DFT results

r2SCAN meta-GGA gives CdIr₂Y₂ (011) in No. 71 a γ_surf of 1.4 J/m².
r²SCAN+rVV10 predicts that ordered CsSe₀.₅S₀.₅ in No. 26 has a theoretical direct gap Eg^dir of 1.89 eV.